First-principles data

Q: What does TM give for Ti3Zr3Ge2P [No. 189]?
A: The electronic DOS in a window of about ±0.4 eV centered on the Fermi energy is 0.480 states/eV per atom.

Task: estimate the TM result for a Sb dopant on an O site in sinoite (disilicon dinitride oxide) (dopant: Sb, 8.33%).
Answer: calculated max. energy gap near E_F 2.691 eV and calculated HOMO-LUMO gap 0.938 eV

Q: What does LDA give for an Ag dopant on a Mg site (site 4 of 7) in SnYMg14 [No. 38] (site fraction 1/42) (remark: doubtful: it includes the strain energy of another functional's geometry)?
A: The ΔE_sub is -0.38 eV.

Q: What does HISS give for Ru2ScP2 [No. 139]?
A: The electronic DOS in a window of about ±0.2 eV centered on the Fermi energy is 0.244 states/eV per atom.

Task: estimate the r2SCANh result for Os substituting for Fe (site 1 of 3) in Fe4OF7 [Imm2] (1 in 12).
Answer: calculated max. energy gap near E_F 0.293 eV, calculated HOMO-LUMO gap 0.248 eV, total spin moment per cell 3 μ_B and largest single-site spin moment (m_max) 3.793 μ_B

Task: estimate the PET-OMat-S (machine-learned potential) result for Sn2In3Ag2 [No. 12].
Answer: E_f 0.03 eV per atom

Task: estimate the r2SCAN+rVV10 result for LuYS3 [No. 63].
Answer: m_h* (harmonic average over directions) 0.615 m0

Task: estimate the WC result for SnCoLa5 [No. 123].
Answer: electronic DOS in a window of about ±0.4 eV centered on the Fermi energy 1.209 states/eV per atom

Task: estimate the N12 result for an As dopant on a Ge site in HfGe [No. 225] (site fraction 1/16).
Answer: ΔE_sub -0.76 eV

Q: What does HSE06 give for a Pb dopant on an In site (site 5 of 6) in In6PAs2Sb3 [No. 1] (site fraction 1/12) (remark: doubtful)?
A: The ΔE_sub is 1.14 eV.

Task: estimate the PBEsol result for Ti substituting for Nb in HfNb2C3 [P-3m1] (1 in 8).
Answer: ΔE_sub -0.64 eV

Task: estimate the vdW-DF2 result for a neutral As-on-Sb antisite (site 1 of 3) in In2Al2AsSb3 [P3m1] (32-atom cell, from the pure elements) (remark: doubtful: it includes the strain energy of another functional's geometry).
Answer: defect formation enthalpy ΔH_f -0.62 eV

Task: estimate the optB88-vdW result for SnIrLu [No. 189] (remark: doubtful: it includes the strain energy of another functional's geometry).
Answer: E_f -0.69 eV per atom

Task: estimate the MACE-MPA-0 (machine-learned potential) result for neutral O in an interstitial position in Pt2YLa2 [No. 127] (30-site supercell, all Δμ = 0 relative to the elemental phases).
Answer: defect formation enthalpy ΔH_f -5.53 eV

Q: What does r2SCAN+SOC give for GaRuMg2 [No. 194]?
A: The electronic DOS in a window of about ±0.2 eV centered on the Fermi energy is 0.504 states/eV per atom.

Q: What does r²SCAN give for neutral Rh on the Ti site (next to 7 Rh and 1 Ti) in Rh3Ti4 [No. 148] (calculated in a cell of 28 atoms)?
A: The electronic DOS in a window of about ±0.4 eV centered on the Fermi energy is 0.932 states/eV per atom.

Q: What does HSE06 give for AlMoWTi [No. 216] (remark: doubtful: it includes the strain energy of another functional's geometry)?
A: The E_f is -0.14 eV per atom.

Q: What does PBEsol give for a neutral vacant Ni site (site 1 of 2) in Ni2Y2Te [No. 187] (35-site supercell, all Δμ = 0 relative to the elemental phases)?
A: The defect formation enthalpy ΔH_f is 1.04 eV.

Task: estimate the PBEsol result for AlAuS2 [No. 15].
Answer: E_f -0.73 eV per atom

Q: What does r²SCAN give for a Pt dopant on an Ag site (site 2 of 3) in Cu4Ag5 [No. 12] (site fraction 1/20)?
A: The ΔE_sub is -0.47 eV.

Q: What does GAM give for NiCu3RuCoW2 [No. 12]?
A: The average volume per atom is 13.0 Å3/atom.

Q: What does HSEsol give for Ir2Sn3 [C2/c]?
A: The calculated energy gap is 0.00 eV.

Q: What does r²SCAN give for Ag2CaTeSe4 [No. 74]?
A: The E_f is -0.57 eV per atom.

Q: What does PBEsol give for PdMgSr [No. 62]?
A: The electronic DOS in a window of about ±0.4 eV centered on the Fermi energy is 0.432 states/eV per atom, the polycrystalline shear modulus in the Voigt-Reuss-Hill approximation is 23.13 GPa, the Young's modulus E in the Hill approximation is 59.69 GPa, the Voigt-Reuss-Hill Poisson ratio ν_VRH is 0.290, the longitudinal wave velocity of the polycrystalline aggregate is 3.953 km/s and the transverse wave speed c_T in a polycrystalline solid is 2.148 km/s.